Computed values

DFT (PBEsol) run on Al2 Ga3 In1 N6 (space group R3, #146), -2% biaxial strain in the (11-20) plane finished: calculated minimum direct band gap = 2.083 eV